Computed values

Compound	Space group	System	Functional	Remark	Result
TiS	P-6m2	O substituting for S, 1 in 18	DFT-LDA	-	density of states N(E) averaged over approximately E<sub>F</sub> ± 0.4 eV 0.365 states/eV per atom
Ag2HgGeS2Se2	C2	-	GGA-PBEsol	-	calculated HOMO-LUMO gap 0.052 eV
Pd7CuP2	I4/mmm	(100) surface, 7.8 Å film	r2SCAN meta-GGA	-	WF 4.67 eV
NbAu<sub>3</sub>Te<sub>4</sub>	P-43m, cubic	Se dopant on a Te site (SeTe), sublattice concentration 1/16	DSH	-	calculated maximum gap around the Fermi energy 1.699 eV; calculated HOMO-LUMO gap 1.699 eV
In<sub>2</sub>IrSr	Cmcm, orthorhombic	Ba dopant on a Sr site (BaSr), sublattice concentration 1/8	r2SCAN meta-GGA	-	unit-cell parameter a 4.376 Å; b 11.08 Å; unit-cell parameter c 8.073 Å; ⟨d<sub>NN</sub>⟩ (dopant site, 13-fold coordination) 3.500 Å; volume change per atom 0.995 %
Pt<sub>5</sub>S<sub>4</sub>Se<sub>5</sub>Te	P3m1, trigonal	neutral S on the Pt site (SPt) (site 4 of 5), relative to the pure elements, supercell of 45 atoms	r²SCAN+D3(BJ)+SOC	doubtful: it includes the strain energy of another functional's geometry	energy of formation 2.17 eV
AgLaSeSO<sub>8</sub>	P3m1, trigonal	-	WC	-	formation energy from the elements -1.49 eV atom⁻¹
Ga<sub>5</sub>InP<sub>3</sub>As<sub>3</sub>	Pmm2, orthorhombic	-	GGA-PBEsol	-	calculated maximum gap around the Fermi energy 0.780 eV; calculated HOMO-LUMO gap 0.780 eV
Co<sub>3</sub>Ru<sub>3</sub>Ta<sub>2</sub>	P-4m2, tetragonal	Nb dopant on a Ta site (NbTa) (next to 8 Co and 4 Ru), sublattice concentration 1/8	r2SCAN meta-GGA	-	energy of substitution 0.25 eV
CdZn2STe2	C222	Bi substituting for Te, 25% Bi	HSE06 hybrid DFT	-	calculated HOMO-LUMO gap 0.000 eV
Ti<sub>4</sub>O<sub>5</sub>	I4/m, tetragonal	C dopant on an O site (CO) (5-fold site), 5% C-doped	GGA-PBEsol	-	density of states N(E) averaged over approximately E<sub>F</sub> ± 0.4 eV 0.400 states/eV per atom
Ra4Mg4Sb3PH4	P3m1	-	GGA-PBEsol	-	formation energy from the elements -0.70 eV atom⁻¹
HfNi2Si2	I4/mmm	Mo substituting for Ni, 1 in 10	EV93	-	density of states N(E) averaged over approximately E<sub>F</sub> ± 0.4 eV 0.549 states/eV per atom
VMo<sub>2</sub>TiS<sub>8</sub>	P3m1, trigonal	P dopant on a S site (P<sub>S</sub>) (site 2 of 8), sublattice concentration 1/24	vdW-DF2	-	energy of substitution 1.90 eV
Al5NAs4	Cm	(010) surface, 7.7 Å film	HSE06 hybrid DFT	-	nearest-neighbor distance averaged over all atoms 2.197 Å; slab thickness d between the centres of the outermost atoms 6.541 Å; minimum interatomic distance 1.808 Å
HfZr4TiN6	Pm	O substituting for N (next to 2 Ti and 4 Zr), 1 in 12	r²SCAN+D3(BJ)	-	density of states N(E) averaged over approximately E<sub>F</sub> ± 0.4 eV 0.341 states/eV per atom